ordered Ba$_{0.5}$Ca$_{0.5}$TiO$_{3}$ (space group P4/mmm) by HSE → minimum vertical separation between the two lowest conduction bands near the CBM (HSE06, up to 5 eV) 0.00 eV
B$_{2}$O$_{6}$Sr$_{3}$ (space group R$\bar{3}$c) by HSE → minimum vertical separation between the two lowest conduction bands near the CBM (HSE06, up to 5 eV) 1.20 eV
BaInNbO$_{6}$Sr (space group F$\bar{4}$3m) by HSE → minimum vertical separation between the two lowest conduction bands near the CBM (HSE06, up to 5 eV) 0.00 eV
orthorhombic AlLuO$_{3}$ by HSE → minimum vertical separation between the two lowest conduction bands near the CBM (HSE06, up to 5 eV) 0.46 eV
orthorhombic InLaO$_{3}$ by HSE → minimum vertical separation between the two lowest conduction bands near the CBM (HSE06, up to 5 eV) 2.13 eV
cubic pyrochlore Ca$_{2}$O$_{7}$Ta$_{2}$ by HSE → minimum vertical separation between the two lowest conduction bands near the CBM (HSE06, up to 5 eV) 0.00 eV
O$_{3}$SrZr (space group Cmcm) by HSE → minimum vertical separation between the two lowest conduction bands near the CBM (HSE06, up to 5 eV) 0.12 eV
LaO$_{4}$Ta (space group P4/nbm) by HSE → minimum vertical separation between the two lowest conduction bands near the CBM (HSE06, up to 5 eV) 0.16 eV
Ga$_{4}$La$_{3}$NdO$_{12}$ (space group Pm) by HSE (remark: without spin-orbit coupling) → minimum vertical separation between the two lowest conduction bands near the CBM (HSE06, up to 5 eV) 0.78 eV
Bi$_{2}$O$_{6}$Sr (space group P$\bar{3}$1m) by HSE → minimum vertical separation between the two lowest conduction bands near the CBM (HSE06, up to 5 eV) 2.43 eV
ordered ZnSn$_{0.5}$Ge$_{0.5}$N$_{2}$ (space group Pmn2$_{1}$) by HSE → minimum vertical separation between the two lowest conduction bands near the CBM (HSE06, up to 5 eV) 2.21 eV
In$_{2}$Te$_{8}$Zn$_{5}$ (space group I$\bar{4}$m2), carriers: electrons by HSE → minimum vertical separation between the two lowest conduction bands near the CBM (HSE06, up to 5 eV) 0.02 eV